First-principles data

[LDA] an antiparallel bilayer of HfSe2 midway between AbC AcB and AbC BaC stacking, under a vertical pressure of 1 GPa, sites lettered from the bottom, anions in capitals (remark: not checked against measurements): relative energy (enthalpy) vs. AbC AcB stacking = 18.23 meV per unit cell, interlayer separation measured between the facing planes of atoms = 2.943 angstrom
[optB86b-vdW] antiparallel bilayer HfS₂ halfway between the AbC AcB and AbC BaC stackings, vertical pressure Pz = 1 GPa, site labels in bottom-up order, uppercase anions (remark: not checked against measurements; sensitive to the choice of valence shells): relative energy (enthalpy) vs. AbC AcB stacking = 17.14 meV per unit cell, interlayer separation measured between the facing planes of atoms = 2.976 angstrom
[optB86b-vdW] antiparallel bilayer PtSe₂ halfway between the AbC AcB and AbC BaC stackings, vertical pressure Pz = 2 GPa, site labels in bottom-up order, uppercase anions (remark: not checked against measurements; sensitive to the choice of valence shells): relative energy (enthalpy) vs. AbC AcB stacking = 50.29 meV per unit cell, interlayer separation measured between the facing planes of atoms = 2.723 angstrom